Simulation summary

the reactant complex of the gas-phase reaction Ru(C2H5)Cp(CO)2 + Si(OH)2(OSiH3)2 → Ru(OSi(OH)(OSiH3)2)Cp(CO)2 + C2H6 (singlet; second reactant: a molecular model of a geminal silanol; surface modeled: silica) was studied in ωB97X-D3(BJ), where its H–C separation for the bond created by the reaction equals 2.61 Å and its Mayer bond order for the hydrogen–carbon bond established in the course of the reaction equals 0.00. the transition state of the gas-phase protolysis Ga(C2H5)3 + CH3SH → Ga(C2H5)2(CH3S) + C2H6 (singlet path) was studied in ωB97X-D3(BJ), where its bond-forming H···C distance equals 1.54 Å and its Mayer bond order of the developing hydrogen–carbon bond equals 0.27.